Relaxed structures from a DFT study of AlH2Cp adsorbed on Al/Cu-terminated η2-CuAl(001) (axes b < c < a)

They can include metastable forms and reference structures, such as a clean host or a free molecule. Learned potentials proposed many of the starting structures, and made any amorphous part.

A slab (Al61C5Cu55H7), relaxed in rev-vdW-DF2 with the first 80 atoms held:
128
Lattice="11.861 0 0 -5.7262 10.3872 0 0 0 30" pbc="T T F"
Al 3.222 1.439 6
Cu 5.719 1.651 6.026
Al -0.295 3.516 6
Cu 2.202 3.728 6.026
Al 8.048 5.594 6
Cu -1.315 5.806 6.026
Al 4.531 7.671 6
Cu 7.028 7.883 6.026
Al 1.013 9.749 6
Cu 3.511 9.961 6.026
Al 8.217 1.863 6.053
Al 4.699 3.94 6.053
Al 1.182 6.018 6.053
Al -2.335 8.095 6.053
Al 6.008 10.173 6.053
Cu 1.074 1.818 7.314
Cu 9.417 3.895 7.314
Cu 5.9 5.973 7.314
Cu 2.382 8.05 7.314
Cu -1.135 10.128 7.314
Cu 10.333 1.429 7.399
Cu 6.815 3.507 7.399
Cu 3.298 5.584 7.399
Cu -0.219 7.662 7.399
Cu -3.737 9.739 7.399
Al 5.745 1.694 8.638
Al 2.228 3.772 8.638
Al -1.29 5.849 8.638
Al 7.054 7.926 8.638
Al 3.536 10.004 8.638
Al 2.954 0.985 8.86
Al -0.563 3.063 8.86
Al 7.78 5.14 8.86
Al 4.263 7.217 8.86
Al 0.745 9.295 8.86
Al 0.163 0.276 9.083
Al 8.507 2.353 9.083
Al 4.989 4.431 9.083
Al 1.472 6.508 9.083
Al -2.046 8.586 9.083
Cu 7.436 0.541 10.321
Cu 3.919 2.618 10.321
Cu 0.401 4.696 10.321
Cu -3.116 6.773 10.321
Cu 5.227 8.851 10.321
Cu 4.834 0.152 10.406
Cu 1.317 2.229 10.406
Cu -2.201 4.307 10.406
Cu 6.143 6.384 10.406
Cu 2.625 8.462 10.406
Al 9.552 0.107 11.668
Cu 0.189 0.319 11.694
Al 2.686 0.531 11.72
Al 6.035 2.185 11.668
Cu 8.532 2.397 11.694
Al -0.832 2.608 11.72
Al 2.517 4.262 11.668
Cu 5.015 4.474 11.694
Al 7.512 4.686 11.72
Al -1 6.34 11.668
Cu 1.497 6.551 11.694
Al 3.995 6.763 11.72
Al -4.518 8.417 11.668
Cu -2.02 8.629 11.694
Al 0.477 8.841 11.72
Cu 7.404 0.486 12.982
Cu 3.886 2.564 12.982
Cu 0.369 4.641 12.982
Cu -3.148 6.718 12.982
Cu 5.195 8.796 12.982
Cu 4.802 0.097 13.067
Cu 1.284 2.175 13.067
Cu -2.233 4.252 13.067
Cu 6.111 6.33 13.067
Cu 2.593 8.407 13.067
Al 0.214 0.362 14.305
Al 8.557 2.44 14.305
Al 5.04 4.517 14.305
Al 1.523 6.595 14.305
Al -1.995 8.672 14.305
Al 5.787 1.76 14.529
Al 2.26 3.829 14.543
Al -1.267 5.921 14.527
Al 7.088 7.996 14.52
Al 3.572 10.065 14.546
Al 2.999 1.006 14.727
Al 7.775 5.193 14.735
Al 4.29 7.263 14.746
Al 0.771 9.343 14.746
Al -0.507 3.097 14.773
Cu 10.252 1.299 16.087
Cu 6.741 3.36 16.07
Cu 0.625 5.121 16.101
Cu 3.193 5.455 16.065
Cu -0.278 7.502 16.059
Cu -3.824 9.591 16.062
Cu 7.707 0.977 16.194
Cu 4.182 3.045 16.17
Cu -2.876 7.207 16.152
Cu 5.475 9.287 16.184
Al 0.597 0.998 17.114
Al 5.382 5.128 17.126
Al -1.619 9.264 17.119
Cu 3.06 1.103 17.221
Al 8.949 3.096 17.163
Cu 7.833 5.293 17.239
Cu 4.336 7.356 17.246
Cu 0.835 9.427 17.243
Al 5.516 1.286 17.293
Cu -0.446 3.238 17.309
Al 2.046 3.348 17.34
Al 6.812 7.53 17.298
Al 3.278 9.563 17.3
Al -1.59 5.54 17.405
Al 1.835 7.121 17.384
Al 0.529 4.948 18.947
H 1.413 6.445 18.931
H -0.96 5.901 18.98
H 3.038 1.968 20.174
C 2.181 2.589 20.433
H 0.52 1.094 20.526
C 0.853 2.127 20.626
C 2.207 3.975 20.61
H 3.084 4.62 20.586
C 0.039 3.215 20.931
C 0.852 4.411 20.915
H -1.028 3.187 21.147
H 0.62 5.32 21.477

A slab (Al61C5Cu55H7), relaxed in rev-vdW-DF2 with the first 80 atoms held:
128
Lattice="11.861 0 0 -5.7262 10.3872 0 0 0 30" pbc="T T F"
Al 3.222 1.439 6
Cu 5.719 1.651 6.026
Al -0.295 3.516 6
Cu 2.202 3.728 6.026
Al 8.048 5.594 6
Cu -1.315 5.806 6.026
Al 4.531 7.671 6
Cu 7.028 7.883 6.026
Al 1.013 9.749 6
Cu 3.511 9.961 6.026
Al 8.217 1.863 6.053
Al 4.699 3.94 6.053
Al 1.182 6.018 6.053
Al -2.335 8.095 6.053
Al 6.008 10.173 6.053
Cu 1.074 1.818 7.314
Cu 9.417 3.895 7.314
Cu 5.9 5.973 7.314
Cu 2.382 8.05 7.314
Cu -1.135 10.128 7.314
Cu 10.333 1.429 7.399
Cu 6.815 3.507 7.399
Cu 3.298 5.584 7.399
Cu -0.219 7.662 7.399
Cu -3.737 9.739 7.399
Al 5.745 1.694 8.638
Al 2.228 3.772 8.638
Al -1.29 5.849 8.638
Al 7.054 7.926 8.638
Al 3.536 10.004 8.638
Al 2.954 0.985 8.86
Al -0.563 3.063 8.86
Al 7.78 5.14 8.86
Al 4.263 7.217 8.86
Al 0.745 9.295 8.86
Al 0.163 0.276 9.083
Al 8.507 2.353 9.083
Al 4.989 4.431 9.083
Al 1.472 6.508 9.083
Al -2.046 8.586 9.083
Cu 7.436 0.541 10.321
Cu 3.919 2.618 10.321
Cu 0.401 4.696 10.321
Cu -3.116 6.773 10.321
Cu 5.227 8.851 10.321
Cu 4.834 0.152 10.406
Cu 1.317 2.229 10.406
Cu -2.201 4.307 10.406
Cu 6.143 6.384 10.406
Cu 2.625 8.462 10.406
Al 9.552 0.107 11.668
Cu 0.189 0.319 11.694
Al 2.686 0.531 11.72
Al 6.035 2.185 11.668
Cu 8.532 2.397 11.694
Al -0.832 2.608 11.72
Al 2.517 4.262 11.668
Cu 5.015 4.474 11.694
Al 7.512 4.686 11.72
Al -1 6.34 11.668
Cu 1.497 6.551 11.694
Al 3.995 6.763 11.72
Al -4.518 8.417 11.668
Cu -2.02 8.629 11.694
Al 0.477 8.841 11.72
Cu 7.404 0.486 12.982
Cu 3.886 2.564 12.982
Cu 0.369 4.641 12.982
Cu -3.148 6.718 12.982
Cu 5.195 8.796 12.982
Cu 4.802 0.097 13.067
Cu 1.284 2.175 13.067
Cu -2.233 4.252 13.067
Cu 6.111 6.33 13.067
Cu 2.593 8.407 13.067
Al 0.214 0.362 14.305
Al 8.557 2.44 14.305
Al 5.04 4.517 14.305
Al 1.523 6.595 14.305
Al -1.995 8.672 14.305
Al 5.778 1.749 14.544
Al 2.249 3.845 14.526
Al -1.256 5.918 14.52
Al 7.089 7.988 14.545
Al 3.577 10.07 14.529
Al -0.569 3.116 14.736
Al 7.807 5.185 14.745
Al 4.289 7.266 14.747
Al 0.791 9.316 14.73
Al 3.009 1.018 14.771
Cu 10.255 1.283 16.071
Cu 4.14 3.042 16.093
Cu 6.709 3.378 16.063
Cu 3.239 5.424 16.06
Cu -0.307 7.514 16.062
Cu -3.821 9.608 16.087
Cu 7.698 0.969 16.173
Cu 0.64 5.13 16.152
Cu -2.871 7.21 16.184
Cu 5.495 9.286 16.193
Al 8.897 3.052 17.127
Al 1.897 7.187 17.119
Al -1.614 9.308 17.11
Al 0.601 1.019 17.16
Cu -0.512 3.216 17.239
Cu 7.851 5.279 17.246
Cu 4.351 7.348 17.245
Cu 0.848 9.414 17.226
Cu 3.064 1.16 17.303
Al 5.557 1.273 17.34
Al -1.533 5.454 17.298
Al 6.793 7.485 17.299
Al 3.305 9.595 17.295
Al 1.928 3.462 17.402
Al 5.351 5.038 17.39
H 4.94 4.345 18.937
Al 4.04 2.857 18.959
H 2.56 3.826 18.973
H 0.515 10.059 20.271
C 5.44 0.373 20.499
H -2.096 9.445 20.466
C 4.062 0.049 20.602
C 5.596 1.746 20.702
H 6.534 2.299 20.732
C 3.345 1.212 20.88
C 4.279 2.317 20.936
H 2.271 1.292 21.04
H 4.104 3.241 21.494

A slab (Al61C5Cu55H7), relaxed in rev-vdW-DF2 with the first 80 atoms held:
128
Lattice="11.861 0 0 -5.7262 10.3872 0 0 0 30" pbc="T T F"
Al 3.222 1.439 6
Cu 5.719 1.651 6.026
Al -0.295 3.516 6
Cu 2.202 3.728 6.026
Al 8.048 5.594 6
Cu -1.315 5.806 6.026
Al 4.531 7.671 6
Cu 7.028 7.883 6.026
Al 1.013 9.749 6
Cu 3.511 9.961 6.026
Al 8.217 1.863 6.053
Al 4.699 3.94 6.053
Al 1.182 6.018 6.053
Al -2.335 8.095 6.053
Al 6.008 10.173 6.053
Cu 1.074 1.818 7.314
Cu 9.417 3.895 7.314
Cu 5.9 5.973 7.314
Cu 2.382 8.05 7.314
Cu -1.135 10.128 7.314
Cu 10.333 1.429 7.399
Cu 6.815 3.507 7.399
Cu 3.298 5.584 7.399
Cu -0.219 7.662 7.399
Cu -3.737 9.739 7.399
Al 5.745 1.694 8.638
Al 2.228 3.772 8.638
Al -1.29 5.849 8.638
Al 7.054 7.926 8.638
Al 3.536 10.004 8.638
Al 2.954 0.985 8.86
Al -0.563 3.063 8.86
Al 7.78 5.14 8.86
Al 4.263 7.217 8.86
Al 0.745 9.295 8.86
Al 0.163 0.276 9.083
Al 8.507 2.353 9.083
Al 4.989 4.431 9.083
Al 1.472 6.508 9.083
Al -2.046 8.586 9.083
Cu 7.436 0.541 10.321
Cu 3.919 2.618 10.321
Cu 0.401 4.696 10.321
Cu -3.116 6.773 10.321
Cu 5.227 8.851 10.321
Cu 4.834 0.152 10.406
Cu 1.317 2.229 10.406
Cu -2.201 4.307 10.406
Cu 6.143 6.384 10.406
Cu 2.625 8.462 10.406
Al 9.552 0.107 11.668
Cu 0.189 0.319 11.694
Al 2.686 0.531 11.72
Al 6.035 2.185 11.668
Cu 8.532 2.397 11.694
Al -0.832 2.608 11.72
Al 2.517 4.262 11.668
Cu 5.015 4.474 11.694
Al 7.512 4.686 11.72
Al -1 6.34 11.668
Cu 1.497 6.551 11.694
Al 3.995 6.763 11.72
Al -4.518 8.417 11.668
Cu -2.02 8.629 11.694
Al 0.477 8.841 11.72
Cu 7.404 0.486 12.982
Cu 3.886 2.564 12.982
Cu 0.369 4.641 12.982
Cu -3.148 6.718 12.982
Cu 5.195 8.796 12.982
Cu 4.802 0.097 13.067
Cu 1.284 2.175 13.067
Cu -2.233 4.252 13.067
Cu 6.111 6.33 13.067
Cu 2.593 8.407 13.067
Al 0.214 0.362 14.305
Al 8.557 2.44 14.305
Al 5.04 4.517 14.305
Al 1.523 6.595 14.305
Al -1.995 8.672 14.305
Al 5.79 1.757 14.519
Al 2.28 3.826 14.526
Al -1.256 5.905 14.543
Al 7.092 7.995 14.529
Al 3.573 10.065 14.546
Al 3.003 1.006 14.735
Al 7.777 5.189 14.728
Al 4.293 7.264 14.747
Al 0.772 9.34 14.746
Al -0.561 3.127 14.772
Cu 10.258 1.294 16.087
Cu 6.728 3.358 16.062
Cu 0.665 5.096 16.097
Cu 3.187 5.455 16.059
Cu -0.281 7.506 16.065
Cu -3.829 9.601 16.07
Cu 7.699 0.967 16.184
Cu 4.183 3.037 16.151
Cu -2.869 7.21 16.171
Cu 5.479 9.297 16.193
Al 8.93 3.081 17.113
Al 5.377 5.131 17.119
Al -1.624 9.265 17.127
Al 0.601 1.02 17.162
Cu 3.063 1.104 17.238
Cu 7.833 5.289 17.222
Cu 4.335 7.358 17.244
Cu 0.832 9.424 17.247
Al 5.515 1.29 17.298
Cu -0.465 3.247 17.306
Al -1.571 5.484 17.34
Al 6.806 7.527 17.293
Al 3.275 9.564 17.3
Al 2.102 3.357 17.402
Al 1.832 7.119 17.388
Al 0.559 4.92 18.949
H 1.437 6.42 18.936
H 2.117 4.083 18.975
H 8.616 5.65 20.202
C -2.289 5.191 20.45
H 9.06 3.014 20.487
C -2.055 3.799 20.605
C -1.086 5.874 20.646
H -0.941 6.954 20.65
C -0.709 3.599 20.902
C -0.051 4.888 20.922
H -0.22 2.645 21.092
H 0.86 5.104 21.486

A slab (Al61C5Cu55H7), relaxed in rev-vdW-DF2 with the first 80 atoms held:
128
Lattice="11.861 0 0 -5.7262 10.3872 0 0 0 30" pbc="T T F"
Al 3.222 1.439 6
Cu 5.719 1.651 6.026
Al -0.295 3.516 6
Cu 2.202 3.728 6.026
Al 8.048 5.594 6
Cu -1.315 5.806 6.026
Al 4.531 7.671 6
Cu 7.028 7.883 6.026
Al 1.013 9.749 6
Cu 3.511 9.961 6.026
Al 8.217 1.863 6.053
Al 4.699 3.94 6.053
Al 1.182 6.018 6.053
Al -2.335 8.095 6.053
Al 6.008 10.173 6.053
Cu 1.074 1.818 7.314
Cu 9.417 3.895 7.314
Cu 5.9 5.973 7.314
Cu 2.382 8.05 7.314
Cu -1.135 10.128 7.314
Cu 10.333 1.429 7.399
Cu 6.815 3.507 7.399
Cu 3.298 5.584 7.399
Cu -0.219 7.662 7.399
Cu -3.737 9.739 7.399
Al 5.745 1.694 8.638
Al 2.228 3.772 8.638
Al -1.29 5.849 8.638
Al 7.054 7.926 8.638
Al 3.536 10.004 8.638
Al 2.954 0.985 8.86
Al -0.563 3.063 8.86
Al 7.78 5.14 8.86
Al 4.263 7.217 8.86
Al 0.745 9.295 8.86
Al 0.163 0.276 9.083
Al 8.507 2.353 9.083
Al 4.989 4.431 9.083
Al 1.472 6.508 9.083
Al -2.046 8.586 9.083
Cu 7.436 0.541 10.321
Cu 3.919 2.618 10.321
Cu 0.401 4.696 10.321
Cu -3.116 6.773 10.321
Cu 5.227 8.851 10.321
Cu 4.834 0.152 10.406
Cu 1.317 2.229 10.406
Cu -2.201 4.307 10.406
Cu 6.143 6.384 10.406
Cu 2.625 8.462 10.406
Al 9.552 0.107 11.668
Cu 0.189 0.319 11.694
Al 2.686 0.531 11.72
Al 6.035 2.185 11.668
Cu 8.532 2.397 11.694
Al -0.832 2.608 11.72
Al 2.517 4.262 11.668
Cu 5.015 4.474 11.694
Al 7.512 4.686 11.72
Al -1 6.34 11.668
Cu 1.497 6.551 11.694
Al 3.995 6.763 11.72
Al -4.518 8.417 11.668
Cu -2.02 8.629 11.694
Al 0.477 8.841 11.72
Cu 7.404 0.486 12.982
Cu 3.886 2.564 12.982
Cu 0.369 4.641 12.982
Cu -3.148 6.718 12.982
Cu 5.195 8.796 12.982
Cu 4.802 0.097 13.067
Cu 1.284 2.175 13.067
Cu -2.233 4.252 13.067
Cu 6.111 6.33 13.067
Cu 2.593 8.407 13.067
Al 0.214 0.362 14.305
Al 8.557 2.44 14.305
Al 5.04 4.517 14.305
Al 1.523 6.595 14.305
Al -1.995 8.672 14.305
Al 5.789 1.754 14.529
Al -1.252 5.918 14.528
Al 7.097 7.984 14.534
Al 3.573 10.091 14.508
Al 2.248 3.823 14.558
Al 2.998 1.006 14.738
Al -0.569 3.116 14.74
Al 7.807 5.188 14.738
Al 0.782 9.337 14.73
Al 4.279 7.281 14.782
Cu 10.262 1.279 16.075
Cu 4.154 3.05 16.121
Cu 6.74 3.368 16.055
Cu 3.236 5.433 16.073
Cu -0.301 7.526 16.063
Cu -3.838 9.602 16.076
Cu 7.698 0.991 16.187
Cu 0.668 5.125 16.157
Cu -2.863 7.219 16.186
Cu 5.474 9.262 16.178
Al 8.94 3.069 17.116
Al -1.628 9.319 17.095
Al 0.594 1.006 17.154
Cu 3.041 1.149 17.238
Cu -0.459 3.219 17.241
Cu 7.901 5.287 17.239
Al 1.833 7.225 17.232
Cu 0.818 9.478 17.218
Al 5.503 1.343 17.311
Al 5.456 5.025 17.331
Al -1.495 5.466 17.307
Cu 4.315 7.344 17.319
Al 6.778 7.474 17.302
Al 3.286 9.588 17.27
Al 2.028 3.424 17.454
H 4.871 4.674 18.949
Al 3.394 5.622 18.899
H 2.499 4.127 18.951
H 0.608 8.508 19.913
H 0.7 5.836 20.178
C 1.47 7.928 20.241
C 1.521 6.534 20.336
C 2.72 8.463 20.657
H 2.981 9.521 20.664
C 2.854 6.172 20.819
C 3.556 7.418 21.024
H 3.052 5.26 21.389
H 4.578 7.504 21.387

A slab (Al61C5Cu55H7), relaxed in rev-vdW-DF2 with the first 80 atoms held:
128
Lattice="11.861 0 0 -5.7262 10.3872 0 0 0 30" pbc="T T F"
Al 3.222 1.439 6
Cu 5.719 1.651 6.026
Al -0.295 3.516 6
Cu 2.202 3.728 6.026
Al 8.048 5.594 6
Cu -1.315 5.806 6.026
Al 4.531 7.671 6
Cu 7.028 7.883 6.026
Al 1.013 9.749 6
Cu 3.511 9.961 6.026
Al 8.217 1.863 6.053
Al 4.699 3.94 6.053
Al 1.182 6.018 6.053
Al -2.335 8.095 6.053
Al 6.008 10.173 6.053
Cu 1.074 1.818 7.314
Cu 9.417 3.895 7.314
Cu 5.9 5.973 7.314
Cu 2.382 8.05 7.314
Cu -1.135 10.128 7.314
Cu 10.333 1.429 7.399
Cu 6.815 3.507 7.399
Cu 3.298 5.584 7.399
Cu -0.219 7.662 7.399
Cu -3.737 9.739 7.399
Al 5.745 1.694 8.638
Al 2.228 3.772 8.638
Al -1.29 5.849 8.638
Al 7.054 7.926 8.638
Al 3.536 10.004 8.638
Al 2.954 0.985 8.86
Al -0.563 3.063 8.86
Al 7.78 5.14 8.86
Al 4.263 7.217 8.86
Al 0.745 9.295 8.86
Al 0.163 0.276 9.083
Al 8.507 2.353 9.083
Al 4.989 4.431 9.083
Al 1.472 6.508 9.083
Al -2.046 8.586 9.083
Cu 7.436 0.541 10.321
Cu 3.919 2.618 10.321
Cu 0.401 4.696 10.321
Cu -3.116 6.773 10.321
Cu 5.227 8.851 10.321
Cu 4.834 0.152 10.406
Cu 1.317 2.229 10.406
Cu -2.201 4.307 10.406
Cu 6.143 6.384 10.406
Cu 2.625 8.462 10.406
Al 9.552 0.107 11.668
Cu 0.189 0.319 11.694
Al 2.686 0.531 11.72
Al 6.035 2.185 11.668
Cu 8.532 2.397 11.694
Al -0.832 2.608 11.72
Al 2.517 4.262 11.668
Cu 5.015 4.474 11.694
Al 7.512 4.686 11.72
Al -1 6.34 11.668
Cu 1.497 6.551 11.694
Al 3.995 6.763 11.72
Al -4.518 8.417 11.668
Cu -2.02 8.629 11.694
Al 0.477 8.841 11.72
Cu 7.404 0.486 12.982
Cu 3.886 2.564 12.982
Cu 0.369 4.641 12.982
Cu -3.148 6.718 12.982
Cu 5.195 8.796 12.982
Cu 4.802 0.097 13.067
Cu 1.284 2.175 13.067
Cu -2.233 4.252 13.067
Cu 6.111 6.33 13.067
Cu 2.593 8.407 13.067
Al 0.214 0.362 14.305
Al 8.557 2.44 14.305
Al 5.04 4.517 14.305
Al 1.523 6.595 14.305
Al -1.995 8.672 14.305
Al 5.794 1.775 14.536
Al 2.269 3.841 14.52
Al -1.243 5.931 14.536
Al 7.1 7.958 14.561
Al 3.542 10.06 14.561
Al 4.268 7.225 14.66
Al 2.983 1.042 14.762
Al -0.528 3.115 14.762
Al 7.836 5.179 14.766
Al 0.752 9.362 14.766
Cu 3.212 5.438 16.023
Cu 10.25 1.289 16.081
Cu 6.716 3.394 16.099
Cu -0.271 7.521 16.098
Cu 5.481 9.28 16.054
Cu -3.821 9.599 16.081
Cu 7.726 0.989 16.23
Cu 4.188 3.068 16.196
Cu 0.664 5.149 16.195
Cu -2.864 7.244 16.231
Al 0.578 0.979 17.132
Al 8.926 3.11 17.113
Cu 4.35 7.365 17.066
Al -1.587 9.318 17.113
Al 5.39 5.196 17.213
Al 1.948 7.23 17.207
Cu 3.054 1.142 17.265
Al 5.534 1.304 17.315
Cu -0.474 3.225 17.264
Al 1.995 3.378 17.287
Cu 7.839 5.35 17.279
Al -1.53 5.477 17.315
Cu 0.9 9.449 17.279
Al 6.825 7.649 17.496
Al 3.403 9.671 17.495
Al 4.76 8.062 19.246
H 6.518 8.313 19.16
H 4.128 9.721 19.159
H 4.071 4.069 20.009
H 1.709 5.364 19.981
C 3.913 5.104 20.315
C 2.66 5.79 20.302
C 4.892 5.965 20.795
C 2.852 7.083 20.77
H 2.087 7.846 20.909
H 5.942 5.731 20.957
C 4.27 7.257 21.061
H 4.643 7.955 21.818
